formula  case  method  remark  dipole moment μ [D]
gaseous W(HCOO)(OH)F4  -  ωB97X-D3(BJ)  a species has a lower isomer  3.07
gaseous IrH(Me-amd)(CH3O)(CO)  Me-amd: N,N'-dimethylacetamidinate  ωB97X-D3(BJ)  -  4.00